DFT results

With DFT (r2SCAN), we obtain for BiSbSe2Te (Cm) a computed widest gap near the Fermi level of 0.731 eV and a computed gap between filled and empty levels of 0.731 eV. Experiment gives BiSbSe2Te (phase not stated) a band gap of 0.3 eV (single crystal, approximate, bulk gap of topological insulator).
With DFT-PBE, we obtain for Br substituting for Te (site 1 of 2) in Zn2SeTe (P2) (1 in 6) a computed widest gap near the Fermi level of 0.513 eV and a computed gap between filled and empty levels of 0.000 eV. In the lab, undoped ZnSe0.5Te0.5 (alloy, F-43m) shows a band gap of 2.3 eV.
Calculations on Te substituting for Br in RbSn2AsBr2 (P-6m2) (1 in 8) with r2SCAN+rVV10 (remark: doubtful: the moment doesn't fit the electron count, so bands are partly filled on this k-mesh) yield a computed widest gap near the Fermi level of 0.215 eV and a computed gap between filled and empty levels of 0.000 eV.
With AM05, we obtain for CuPt-ordered GaAlAs2 (R3m) a computed widest gap near the Fermi level of 0.673 eV and a computed gap between filled and empty levels of 0.673 eV.
With HSE06@PBE, we obtain for AlSb (I-4m2) (ε_biaxial = +1.6%, strain plane (001)) a computed widest gap near the Fermi level of 1.545 eV and a computed gap between filled and empty levels of 1.545 eV. In experiments on unstrained AlSb (zincblende, F-43m), the band gap is 1.62 eV.
Calculations on Zn4MgS3Se2 (R3m) with mBJ yield a computed widest gap near the Fermi level of 2.939 eV and a computed gap between filled and empty levels of 2.939 eV.
With DFT-PBE, we obtain for a two-dimensional crystal of AlN a computed widest gap near the Fermi level of 2.984 eV and a computed gap between filled and empty levels of 2.984 eV.
Calculations on Bi3SbTe6 (Cm) with HSE06@PBE yield a computed widest gap near the Fermi level of 0.434 eV and a computed gap between filled and empty levels of 0.434 eV.